Computed values

an O vacancy with added H and F near the interface of amorphous Al2O3 on amorphous InGaZnO4, 0.4 Å into the amorphous Al2O3 from interface 2 / HSE (remark: one site in one model; includes a wider rearrangement of the stack; an unsure charge correction; a lower structure may be missing; not checked against measurements) / binding energy (positive if bound) relative to a free H atom and a free F atom (charge +2 before and after) 7.90 eV / binding energy (positive if bound) relative to a free H atom and a free F atom (Fermi level at the VBM of amorphous InGaZnO4) 7.90 eV / binding energy (positive if bound) relative to a free H atom and a free F atom (Fermi level at mid-gap of amorphous InGaZnO4) 7.90 eV / binding energy (positive if bound) relative to a free H atom and a free F atom (Fermi level at the CBM of amorphous InGaZnO4) 7.90 eV
V_O defect decorated with H and F in the vicinity of the a-SiO2-on-a-InGaZnO4 interface (structural model 2), 0.5 Å into the amorphous InGaZnO4 from interface 2 / HSE (remark: one site in one model; the defect moves or rebonds away from this site; a lower structure may be missing; not checked against measurements) / binding energy (positive if bound) relative to a free H atom and a free F atom (charge +2 before and after) 7.39 eV / binding energy (positive if bound) relative to a free H atom and a free F atom (Fermi level at the VBM of amorphous InGaZnO4) 7.39 eV / binding energy (positive if bound) relative to a free H atom and a free F atom (Fermi level at mid-gap of amorphous InGaZnO4) 7.39 eV / binding energy (positive if bound) relative to a free H atom and a free F atom (Fermi level at the CBM of amorphous InGaZnO4) 7.39 eV
O-vacancy defect with H and F added, near the a-Al2O3/a-InGaZn4O7 heterointerface, 0.2 Å into the amorphous Al2O3 from interface 1 / HSE (remark: one site in one model; not checked against measurements) / binding energy (positive if bound) relative to a free H atom and a free F atom (charge 0 before and after) 7.14 eV
O-vacancy defect with H and F added, near the a-HfO2/a-In2O3 heterointerface, 0.6 Å into the amorphous In2O3 from interface 1 / HISS (remark: one site in one model; not checked against measurements) / binding energy (positive if bound) relative to a free H atom and a free F atom (charge 0 before and after) 7.09 eV